First-principles data

r2SCAN+rVV10 gives amorphous In53Ga27Zn20 oxide (remark: a learned potential made the glass) a mass per unit volume of 6.246 g/cm3, a Young's modulus of elasticity of 111.825 GPa, an average cation coordination of 5.081, a mean bond length ⟨d⟩ of 2.066 angstrom and a ΔE$_f$ of -1.801 eV/atom.

r2SCAN+rVV10 predicts that amorphous As24Sb24Te29Se23 (remark: a learned potential made the glass; this method failed its lab check; its conductivities tend to be low) has an Allen–Feldman (AF) thermal conductivity at T = 300 K of 0.148 W/(m K) and a thermal diffusivity coefficient at 300 K of 0.116 mm²/s.

r2SCAN+rVV10 predicts that AlBZrON glass (25.9 at.% Al, 8.5 at.% B, 6.1 at.% Zr, 51.2 at.% O and 8.3 at.% N) (remark: a learned potential made the glass) has a longitudinal acoustic velocity of 7.16 km s⁻¹ and a transverse sound velocity of 3.92 km s⁻¹.

r²SCAN predicts that gallium aluminum tungsten tin oxide glass (Al/(Ga+Al+W+Sn) = 0.23, W/(Ga+Al+W+Sn) = 0.13, Sn/(Ga+Al+W+Sn) = 0.05) (remark: a learned potential made the glass) has a static dielectric constant of 10.356.

r²SCAN predicts that non-crystalline W-Ta-Si (21 at.% Ta and 11 at.% Si, balance W) (remark: a learned potential made the glass; this method failed its lab check) has a total thermal conductivity at 100 K of 2.00 W/(m K), a total thermal conductivity at 150 K of 2.82 W/(m K), a total thermal conductivity at 200 K of 3.60 W/(m K), a total thermal conductivity at 250 K of 4.37 W/(m K), a total thermal conductivity at 400 K of 6.65 W/(m K) and a total thermal conductivity at 500 K of 8.21 W/(m K).

r²SCAN predicts that Se-As-Te glass (31 at.% As and 11 at.% Te, balance Se) (remark: a learned potential made the glass) has a static dielectric constant of 14.673.

r2SCAN+rVV10 predicts that Te-Se-Ge-Si glass (28 at.% Se, 25 at.% Ge and 6 at.% Si, balance Te) (remark: a learned potential made the glass) has an isochoric specific heat capacity from harmonic phonons at 100 K of 0.191 J/g·K, an isochoric specific heat capacity from harmonic phonons at 150 K of 0.222 J/g·K, an isochoric specific heat capacity from harmonic phonons at 200 K of 0.237 J/g·K, an isochoric specific heat capacity from harmonic phonons at 250 K of 0.246 J/g·K, an isochoric specific heat capacity from harmonic phonons at 300 K of 0.251 J/g·K and an isochoric specific heat capacity from harmonic phonons at 400 K of 0.257 J/g·K.

r²SCAN predicts that niobium titanium zirconium oxide glass (Ti/(Nb+Ti+Zr) = 0.23, Zr/(Nb+Ti+Zr) = 0.15) (remark: a learned potential made the glass) has a static dielectric constant of 24.096.